Calculated properties

When Ca2V2O7 in P-1 is calculated with r2SCAN+rVV10, the ρ is 3.45 g/cm^3, the energy relative to competing phases is -43 meV/atom and the energy of cohesion is 6.17 eV/atom.
We ran r2SCAN+rVV10 on orthorhombic Bi1 Cs3 Se4 in Pnma, no. 62 and found that its total magnetic moment per atom is 0.00 μB per atom.
We ran r2SCAN on monoclinic Li4 O6 Te1 Zn1 (11$\bar{2}$) in C2/c, no. 15 and found that its surface energy γ is 0.85 J m⁻².
We ran PBEsol against the same mixture relaxed again on tetragonal Bi1 Pt2 Sm3 Y2 in I$\bar{4}$2m, no. 121 (compare: mixture) and found that its formation energy with respect to competing phases (PBEsol) is 18 meV/atom.
When rhombohedral ordered CaTe$_{0.8}$S$_{0.2}$ in R$\bar{3}$m, no. 166 is calculated with r2SCAN+rVV10, the computed band gap is 1.78 eV.
When orthorhombic B4 Ga1 Mn4 in Immm, no. 71 is calculated with r2SCAN, the formation enthalpy is -0.33 eV/atom.
When BiGaHf2Ti4O16 in P2 is calculated with r2SCAN+rVV10, the shear modulus of elasticity is 75 GPa and the elastic modulus is 197 GPa.
When rhombohedral Mo1 Te2 (0001) in R32, no. 155 is calculated with r2SCAN+D4, the surface energy γ is 0.13 J m⁻².